According to r2SCAN+rVV10, Pt at the coincidence interface of Cu(111) with two sheets of graphene (most stable site, one solute atom per 0.66 nm², matched at 12:13 surface cells, rotated by 16.1°, graphene strained by -1.5% and -1.5%) (remark: an idealized interface, with no sites tried inside the graphene) has a closest Pt-Cu separation at the solute atom of 2.55 Å, a closest Pt-C separation at the solute atom of 3.43 Å, a Bader charge of solute Pt of -0.68 e and a site volume of the Pt solute from Voronoi tessellation of 14.7 Å^3.